Calculated properties

Formula, Symmetry, Case, Theory, Remark, Result
α-quartz silica, -, "interstitial Ag atom, charge +2, spin 1/2, about C2 symmetry, nucleus: Si with 4 O at 1.58 to 1.69 Å, 2.89 Å from the atom with the most spin, mean of 2 alike", DFT-HSE06, -, net spin within the atom's Voronoi cell -0.001 electrons; s-orbital spin population in the atom's PAW sphere -0.001 electrons; integrated p spin density inside the atomic PAW sphere -0.001 electrons; Nd↑ − Nd↓ in the atom's PAW sphere -0.001 electrons
cubic AlPd, P2_13, "randomly distributed Pd vacancies, c = 6.2/100 per lattice site, or 12% relative to Pd sites only", r2SCAN on PBEsol geometries, -, approx. Al share of PDOS(EF) 19 %; approx. Pd share of PDOS(EF) 81 %
pair of neutral Ar and Ga atoms in vacuum, -, "lowest electronic state found, relative to the separated-atom limit", scalar-relativistic CCSD(T), not checked against measurements, interatomic potential at 0.4 Å 1992.4 eV; interatomic potential at 0.45 Å 1466.5 eV; interatomic potential at 0.5 Å 1088.6 eV; interatomic potential at 0.6 Å 586.5 eV; interatomic potential at 0.7 Å 336.1 eV; interatomic potential at 0.8 Å 207.8 eV
reaction Nb(Cp)* + H* → Nb* + CpH* on Si-terminated NbSi2(10-12), -, -, rev-vdW-DF2, "this method missed its lab check; the saddle has no imaginary mode on a rigid slab; the saddle is only one stage's, and another may be higher; the barrier may be too low, as DFT didn't follow the whole path; DFT didn't follow the whole path", barrier height from the separately adsorbed reactants 3.72 eV
gas-phase reaction Ga(nPr)Cl2 → GaHCl2 + propene, -, -, PBE0-D3(BJ), -, "imaginary frequency of the transition state (absolute value) 784 1/cm; internuclear distance of the partially broken C-H bond in the activated complex 1.703 Å; internuclear distance of the partially broken Ga-C bond in the activated complex 2.061 Å; interatomic distance between gallium and hydrogen in the transition state, for the bond that forms 1.661 Å"
single S vacancy in a freestanding 1T-PtS2 monolayer, -, -, DFT-HSE06, such values missed their lab check, transition level ε(+/0) measured from the VBM 0.54 eV; transition level ε(+/0) measured down from the CBM 2.15 eV; absolute (+1/0) transition level (vacuum level = 0) -6.48 eV; transition level ε(0/-) measured from the VBM 2.10 eV; transition level ε(0/-) measured down from the CBM 0.59 eV; absolute (0/-1) transition level (vacuum level = 0) -4.92 eV
polar orthorhombic hafnium oxide, Pca2_1, "substitutional N on the O site, charge 0, spin 1/2, on the O site with 3 Hf at a mean 2.10 Å, about C1 symmetry, nucleus: Hf with 1 N at 2.10 Å and 6 O at 2.11 to 2.24 Å, 2.1 Å from the atom with the most spin", r2SCAN on HSE06 geometries, the electron may be partly the host's own; the isotropic part lacks core polarization, isotropic hyperfine coupling constant of ¹⁷⁷Hf -28.7 MHz; axial part (A∥ − A_iso)/2 of the ¹⁷⁷Hf hyperfine tensor 0.63 MHz
low-density non-crystalline InGaZnO4 (mass density 5.53 g/cm³), -, "O atom (neighbours Ga at 1.86 Å (which has 4 O), Ga at 1.89 Å (3 O), Zn at 2.11 Å (3 O), Zn at 2.11 Å (4 O); 3.13 Å from the defect) at an O vacancy holding one H (charge -1; as H on metal; the missing O was bonded to 3 In and 1 Ga; nearest metals Ga at 1.9 Å, In at 2.6 Å, In at 2.7 Å, In at 3.1 Å and Ga at 3.2 Å)", LAK on r2SCAN geometries, "such values missed their lab check; a learned potential made the glass; metals trap two of the electrons, and in HSE06 such forms are almost never as stable as charge +1; includes a lasting rearrangement of the glass", ¹⁷O C_Q 3.63 MHz; quadrupolar asymmetry 0.63
clean Si(001)-2×1, -, "band of the skeletal bend at C bonded to four Si (mixed with the motion of the slab's own bonds; one mode per cell) at the reacting site after the step Si2H6(g) → Si2H5* + H* (at the two atoms of one dimer (bare Si and bare C)), 2.4 nm² cell", DFT-PBEsol, "not checked against measurements; the product may have lower forms; rough, from few k-points", per-cell infrared absorption intensity summed over x and y in the surface plane 390 km/mol
the gas-phase dissociative electron attachment e⁻ + SH(OMe) → S(OMe)⁻ + H, -, -, B2GP-PLYP-D3(BJ)//ωB97X-D3(BJ), not checked against measurements, thermochemical threshold at 0 K 1.55 eV
an isolated pair of neutral Na and Rb atoms, -, "lowest electronic state found, the interaction energy over the bare nuclei's repulsion", scalar-relativistic r2SCAN, not checked against measurements, V(r)/[Z₁Z₂e²/(4πε₀r)] at a separation of 0.2 Å 0.267; V(r)/[Z₁Z₂e²/(4πε₀r)] at a separation of 0.25 Å 0.209; V(r)/[Z₁Z₂e²/(4πε₀r)] at a separation of 0.3 Å 0.165; V(r)/[Z₁Z₂e²/(4πε₀r)] at a separation of 0.35 Å 0.131; V(r)/[Z₁Z₂e²/(4πε₀r)] at a separation of 0.4 Å 0.106; V(r)/[Z₁Z₂e²/(4πε₀r)] at a separation of 0.45 Å 0.0874
a-SiO2/1L-MoS2 heterostructure, -, O atom (bonded to 2 Si at 1.62 to 1.63 Å with an angle of 124°; 6.4 Å into the amorphous SiO2 from the interface) in a stack, r2SCAN ΔSCF on HSE06+D3(BJ) geometries, atoms' shifts narrowly missed their lab check; one small model of the interface, ΔBE(O 1s) vs. the amorphous SiO2 interior mean -0.05 eV
cubic carbon, Fd-3m, "non-dissociated screw dislocation, dislocation with b = 1/2⟨110⟩ lying along ⟨110⟩, lowest-lying core structure located, periodic dipole model, 10 Å between cores", DFT-r2SCAN, not checked against measurements, coefficient of ln(R/rc) in the elastic energy per unit length 1.703 eV/Å; ΔV/L of the dislocation 2.4 Å³/Å
IL-type (ilmenite) NaNbO3, -, unstressed, r2SCAN+rVV10, not checked against measurements; the ilmenite-type cell's phonons weren't tested, energy above the perovskite phase 44.8 meV per formula unit
an adatom of Zr on free-standing monolayer 2H-MoS2, -, -, rev-vdW-DF2, a further charge may be stable, favoured charge state q for EF in the middle of the gap 0.00 e
bare Mo(110) against SiOCH (modelled by methylated amorphous SiO2 with 2.8 Si-CH3 and 1.4 OH per nm²), -, "initial uptake of bis(ethylcyclopentadienyl)ruthenium after the inhibitor (dimethylamino)trimethylsilane (100 Pa; a layer with a one-molecule gap in each cell wherever it stays, which leaves SiOCH with none), precursor pressure at the surface 10 Pa", transition-state theory on optB88-vdW//r2SCAN+rVV10 (no better than guessing on published processes), "r2SCAN+rVV10 missed its lab check on sticking probabilities; first steps on ideal surfaces, not a film's selectivity; one patch of a glass that a learned potential made; the slab may have a lower form; this approach missed its lab check on selectivity; uptake on Mo(110) may be too high; uptake on SiOCH may be too high", log10 of the ratio of the uptake rate on Mo(110) to that on SiOCH at 250 °C 14.7; log10 of the ratio of the uptake rate on Mo(110) to that on SiOCH at 350 °C 12.4